Computed values

At the r²SCAN level, Cs5Ge3 [C2] shows a formation energy of -0.2 eV per atom.

At the r²SCAN level, CsTaO3 [Pbcm] shows a formation energy of -2.7 eV per atom.

According to r²SCAN, Au3Zn2Al [P-3m1] has a formation energy of -0.3 eV per atom.

At the r²SCAN level, Li2VSiO5 [P4/nmm] shows a formation energy of -2.7 eV per atom.